Calculated properties

Calculations on an O atom (bonded to 1 In and 3 Zn; 2.48 Å from the defect) at an O vacancy (charge +2; the missing O was bonded to 2 In and 1 Zn; nearest metals Zn at 2.0 Å, In at 2.5 Å, In at 2.6 Å, Zn at 2.8 Å and Zn at 3.0 Å) in amorphous InGaZnO4 (cooled at 270 K/ps) with r²SCAN (remark: not checked against measurements; a learned potential made the glass; includes a lasting rearrangement of the glass; without the cell's charged background, about 0.2 eV higher per unit of positive charge; with the core hole its sign may differ) yield an initial-state O 1s binding energy relative to the average for oxygen in the defect-free film of 0.32 eV and an initial-state O 1s core-level shift (CLS) from the same atom's binding energy in the pristine structure of 0.36 eV.